According to r2SCAN, Mg2Ge (Pnma) has a volume-normalized absorption cross section of a small nanosphere in water (400–700 nm) of 6.7 μm²/μm³ and a volume-normalized absorption cross section of a small nanosphere in water (700–1350 nm) of 1.4 μm²/μm³.

According to r2SCAN, LaNi4CuGa2 (R-3m) has a volume-normalized absorption cross section of a small nanosphere in water (400–700 nm) of 21 μm²/μm³ and a volume-normalized absorption cross section of a small nanosphere in water (700–1350 nm) of 4.5 μm²/μm³.

According to r2SCAN, tetragonal CaLa4Al5 (P4/mmm) has a volume-normalized absorption cross section of a small nanosphere in water (400–700 nm) of 13 μm²/μm³ and a volume-normalized absorption cross section of a small nanosphere in water (700–1350 nm) of 3.7 μm²/μm³.

At the r2SCAN level, cubic Sr2NiRhZn6 (Fm-3m) shows a volume-normalized absorption cross section of a small nanosphere in water (400–700 nm) of 15 μm²/μm³ and a volume-normalized absorption cross section of a small nanosphere in water (700–1350 nm) of 9.3 μm²/μm³.